Within r²SCAN-D4/SMD//B3LYP-D4, the aqueous cleavage of the Ge-O bond of Ge(GeH3)3-OH (a cluster model of germanium) by HF with H3O⁺ (3 further explicit waters, etchant at 1 mol/L, its parts already together, associative path) (remark: this method missed its lab check; the change with temperature is unreliable) is found to have a log10 of the Eyring rate per bond in s⁻¹ (80 °C, 1 mol/L of preassociated etchant) of 8.4.
Within LC-ωPBE-D3(BJ)/SMD//B3LYP-D4, the aqueous cleavage of the Si-N bond of Si(NH2)2F-NHSiH3 (a cluster model of silicon nitride) by H3PO4 (6 further explicit waters, etchant at 1 mol/L, associative path) (remark: this method missed its lab check; the change with temperature is unreliable; probably overstates the barrier, as another protonated group would leave first; ωB97M-V's Si-N barriers are far below those from measured etch rates) is found to have a log10 of the Eyring rate per bond in s⁻¹ (80 °C, 1 mol/L of etchant) of 7.1 and a log10 of the Eyring rate per bond in s⁻¹ (160 °C, 1 mol/L of etchant) of 8.4.
Within r²SCAN-D4/SMD//B3LYP-D4, the aqueous cleavage of the Si-O bond of Si(CH(CH3)2)(OH)2-OSiH3 (a cluster model of a low-k film or a silane's monolayer) by HF (3 further explicit waters, etchant at 1 mol/L, associative path) (remark: this method missed its lab check; the change with temperature is unreliable) is found to have a log10 of the Eyring rate per bond in s⁻¹ (80 °C, 1 mol/L of etchant) of 2.3.
Within PBE0-D3(BJ)/SMD//B3LYP-D4, the aqueous oxidation of the Si-Sb bond of SiH2(OH)-SbH2 (a cluster model of antimony-doped silicon) by HO2⁻ (3 further explicit waters, etchant at 1 mol/L, multistep oxidation) (remark: this method missed its lab check; the change with temperature is unreliable) is found to have a log10 of the Eyring rate per bond in s⁻¹ (80 °C, 1 mol/L of etchant) of 6.8.
neutral Si–N bond hydrolysis in Si(NH2)3–NHBH2 (SiBN cluster model) in water (3 further explicit waters, in pure water, associative path) was studied in DLPNO-CCSD(T)/CBS//B3LYP-D4 plus ωB97M-V/SMD solvation (remark: this method missed its lab check; the change with temperature is unreliable; probably overstates the barrier, as another protonated group would leave first; ωB97M-V's Si-N barriers are far below those from measured etch rates), where its log10 of the Eyring rate per bond in s⁻¹ (80 °C, in pure water) equals -2.8 and its log10 of the Eyring rate per bond in s⁻¹ (160 °C, in pure water) equals -0.2.
Si–N bond cleavage by H3PO4 together with H3O⁺ in the silicon nitride cluster model Si(OH)3-N(SiH3)2 in aqueous solution (3 further explicit waters, etchant at 1 mol/L, its parts already together, associative path) was studied in LC-ωPBE-D3(BJ)/SMD//B3LYP-D4 (remark: this method missed its lab check; the change with temperature is unreliable; ωB97M-V's Si-N barriers are far below those from measured etch rates), where its log10 of the Eyring rate per bond in s⁻¹ (80 °C, 1 mol/L of preassociated etchant) equals 3.4 and its log10 of the Eyring rate per bond in s⁻¹ (160 °C, 1 mol/L of preassociated etchant) equals 3.3.
F⁻ attack on a Si(OH)3-OSi(OH)3 cluster representing SiO2 with Si–O bond rupture in aqueous medium (3 further explicit waters, etchant at 1 mol/L, associative path) was studied in LC-ωPBE-D3(BJ)/SMD//B3LYP-D4 (remark: this method missed its lab check; the change with temperature is unreliable), where its log10 of the Eyring rate per bond in s⁻¹ (80 °C, 1 mol/L of etchant) equals 1.7.
Within PBE0-D3(BJ)/SMD//B3LYP-D4, the ring opening of Si(OH)2O(SiH2O)2, a cluster model of strained SiO2, by HF2⁻ in aqueous solution at the Si–O bond of Si(OH)2-O (3 further explicit waters, etchant at 1 mol/L, associative path) (remark: this method missed its lab check; the change with temperature is unreliable) is found to have a log10 of the Eyring rate per bond in s⁻¹ (80 °C, 1 mol/L of etchant) of 4.3.
the aqueous oxidation of the Ge-Si bond of Ge(SiH3)(OH)2-SiH3 (a cluster model of SiGe) by HOCl (3 further explicit waters, etchant at 1 mol/L, multistep oxidation) was studied in ωB97M-V/C-PCM//B3LYP-D4 (remark: this method missed its lab check; the change with temperature is unreliable; ωB97M-V's barriers for Ge and SiGe are far above those from measured etch rates), where its log10 of the Eyring rate per bond in s⁻¹ (80 °C, 1 mol/L of etchant) equals 1.4.
the splitting of Zn(OH)(H2O)2-OGa(OH)2(H2O) at the Zn-O linkage by aqueous H3PO4 etchant (cluster model for IGZO, ITO and other In, Ga, Zn or Sn oxides) (3 further explicit waters, etchant at 1 mol/L, a path on which the metal first binds the new group) was studied in r²SCAN-D4/SMD//B3LYP-D4 (remark: this method missed its lab check; the change with temperature is unreliable; the metal has fewer neighbors than in many solids, so may react far more easily than its film; the metal may hold too few waters; ωB97M-V's barriers on metals are below measured ones; forms with a further bridge, which can be much lower, were left out), where its log10 of the Eyring rate per bond in s⁻¹ (80 °C, 1 mol/L of etchant) equals 10.2 and its log10 of the Eyring rate per bond in s⁻¹ (160 °C, 1 mol/L of etchant) equals 10.7.
Within ωB97M-V/C-PCM//B3LYP-D4, the wet-chemical oxidation of SiGe by aqueous H2O2 as modeled at the Si-Si bond of the SiH2(OH)-Si(GeH3)3 cluster (3 further explicit waters, etchant at 1 mol/L, multistep oxidation) (remark: this method missed its lab check; the change with temperature is unreliable) is found to have a log10 of the Eyring rate per bond in s⁻¹ (80 °C, 1 mol/L of etchant) of -2.6.
Within DLPNO-CCSD(T)/CBS//B3LYP-D4 plus ωB97M-V/SMD solvation, the aqueous cleavage of the Si-O bond of Si(OH)2(O⁻)-OSiH3 (a cluster model of SiO2 in an alkali) by OH⁻ (3 further explicit waters, etchant at 1 mol/L, associative path) (remark: this method missed its lab check; the change with temperature is unreliable; continuum solvation is poor at so high a charge) is found to have a log10 of the Eyring rate per bond in s⁻¹ (80 °C, 1 mol/L of etchant) of 2.2.
the wet chemical oxidation of the In-As bond in InAs (cluster model InCl2(H2O)-AsH2) by aqueous Br2 (3 further explicit waters, etchant at 1 mol/L, one-step oxidation) was studied in r²SCAN-D4/SMD//B3LYP-D4 (remark: this method missed its lab check; the change with temperature is unreliable; rough, as its top isn't a saddle; the metal has fewer neighbors than in many solids, so may react far more easily than its film; the metal may hold too few waters; ωB97M-V's barriers on metals are below measured ones), where its log10 of the Eyring rate per bond in s⁻¹ (80 °C, 1 mol/L of etchant) equals 9.4.
the aqueous-phase reaction of HF2⁻ with SiH2F-SiH3 (Si cluster model) that breaks the Si-Si bond (3 further explicit waters, etchant at 1 mol/L, associative path) was studied in DLPNO-CCSD(T)/CBS//B3LYP-D4 plus ωB97M-V/SMD solvation (remark: this method missed its lab check; the change with temperature is unreliable), where its log10 of the Eyring rate per bond in s⁻¹ (80 °C, 1 mol/L of etchant) equals 0.7.
the aqueous cleavage of the Si-O bond of Si(OH)2-O in the ring Si(OH)2O(SiH2O)4 (a cluster model of SiO2) by OH⁻ (3 further explicit waters, etchant at 1 mol/L, associative path) was studied in LC-ωPBE-D3(BJ)/SMD//B3LYP-D4 (remark: this method missed its lab check; the change with temperature is unreliable), where its log10 of the Eyring rate per bond in s⁻¹ (80 °C, 1 mol/L of etchant) equals 2.9.
Within ωB97M-V/C-PCM//B3LYP-D4, the splitting of Zn(OH)(H2O)2-OZn(OH)(H2O)2 at the Zn-O linkage by aqueous H3PO4 etchant (cluster model for IGZO, ITO and other In, Ga, Zn or Sn oxides) (3 further explicit waters, etchant at 1 mol/L, a path on which the metal first binds the new group) (remark: this method missed its lab check; the change with temperature is unreliable; the metal has fewer neighbors than in many solids, so may react far more easily than its film; the metal may hold too few waters; ωB97M-V's barriers on metals are below measured ones; forms with a further bridge, which can be much lower, were left out) is found to have a log10 of the Eyring rate per bond in s⁻¹ (80 °C, 1 mol/L of etchant) of 7.1 and a log10 of the Eyring rate per bond in s⁻¹ (160 °C, 1 mol/L of etchant) of 8.1.